Cu2ZnTiTe4 (P31), temperature: 900, doping: 19 by r²SCAN with spin-orbit coupling → electron conductivity effective mass at 900 K and a carrier concentration of 10¹⁹ cm⁻³ 6.70 m0, maximum n-type power factor along the best axis at 900 K (τ = 10 fs) 11.3 μW/(cm K²), hole inertial (conductivity) effective mass at 900 K for p = 10¹⁹ cm⁻³ 2.61 m0, maximum p-type power factor at 900 K (τ = 10 fs) 19.8 μW/(cm K²), maximum p-type power factor along the best axis at 900 K (τ = 10 fs) 24.5 μW/(cm K²)